DFT results

Formula, Symmetry, Case, measured, Theory, Remark, Result
Ba23Sr8LaO32, P4/mmm, -, -, r2SCAN0, -, total magnetic moment per atom 0.00 μ_B/atom
rhombohedral lanthanum formate, R3m, -, -, evGW0 from r2SCAN, -, minimum direct band gap (evGW0) 8.79 eV
tetragonal zinc silicate, I-42d, -, "Zn2SiO4 (willemite, R-3): band gap = 5.4 eV", HSE06, -, computed E_gap 4.74 eV
YMnIr, Imma, (211) surface, -, r2SCAN, -, electron work function 3.56 eV
hexagonal Cu2Ni3Tb (21-30) surface, P6/mmm, nonmagnetic calculation, -, r2SCAN, -, electron work function 3.79 eV
orthorhombic Sn2Nb, Fddd, -, -, r2SCAN, -, total magnetic moment per atom 0.00 μ_B/atom
tetragonal Pd3As (001) surface, I-4, slab: large, -, RPBE, -, ΔE_O (RPBE) 1.49 eV
orthorhombic Pd2Sr3As3, Cmcm, -, -, r2SCAN, -, ΔEf -1.11 eV atom⁻¹
monoclinic PdGeTe4 (100) surface, P2/m, -, -, r2SCAN+rVV10, -, γ_surf 0.32 J/m2
orthorhombic Hg2MgS3, Imm2, H interstitial defect (H_i), -, a hydrogen-like model (on r2SCAN+rVV10's band mass), a hydrogen-like estimate, "deepest defect transition level, from the nearer of the VBM and CBM 0.01 eV; depth of the donor charge transition level from the CBM 0.01 eV"
hexagonal InMgTm, P-62m, -, -, r2SCAN, -, cell volume per atom 24.5 Å³ per atom
AgCdInPo3, Cm, -, -, r2SCAN+rVV10, with spin-orbit coupling, E_compound − E_competing phases 62 meV atom⁻¹
monoclinic dysprosium oxymolybdate, C2/c, -, -, HSE06, -, ΔEf -3.02 eV atom⁻¹
tetragonal MoGa2O6, P4_2/mnm, Na interstitial defect (Na_i), -, the study of a defect in HSE06 (with r2SCAN's lattice and size correction), -, depth of the defect donor level from the conduction band edge (HSE06 hybrid functional) 0.14 eV; deepest defect transition level measured from the nearer of the VBM and CBM (HSE06) 0.14 eV
cubic In4Sb3As, P-43m, Cd dopant on an In site (Cd_In), -, "the study of a defect (r2SCAN+rVV10, against HSE06's band edges)", -, defect formation enthalpy at mid-gap EF under the growth conditions most favourable to the defect 0.44 eV
tetragonal Zn5Sr2Si3 (113) surface, P4mm, -, -, r2SCAN, -, γ_surf 1.00 J/m2
Cu2ZnSiTe2Se2, C2, -, -, HSE06, -, computed Eg (direct) 1.39 eV; crystallographic density Dx 5.46 g/cm³; E_compound − E_competing phases 16 meV atom⁻¹
CsCl-type CdTm (100) surface, -, -, -, r2SCAN, -, γ_surf 1.32 J/m2
cubic cobalt triphosphide, Im-3, -, "density = 4.41 g/cm³ (skutterudite, 298 K, X-ray density)", r2SCANh, -, computed Eg (direct) 0.51 eV; crystallographic density Dx 4.48 g/cm³; E_compound − E_competing phases -137 meV atom⁻¹
monoclinic GaNiLa2, P2_1/m, He interstitial defect (He_i), -, r2SCAN, -, binding energy of a single interstitial He atom -1.11 eV; volume occupied by a single inserted He atom 8.7 Å³; change in total magnetization of the cell upon insertion of one He atom 0.00 Bohr magnetons
CeNiB4, I4/mmm, -, -, r2SCAN+rVV10, -, computed E_gap 0.00 eV
triclinic Mo3MnSb4O4F36, P1, -, -, r2SCAN+rVV10, -, cell volume per atom 14.0 Å³ per atom
AlSiTe, R-3m, -, -, HSE06+D3, -, cell volume per atom 25.8 Å³ per atom
tetragonal FeLaGe3 (101) surface, I4mm, -, -, r2SCAN, -, γ_surf 1.16 J/m2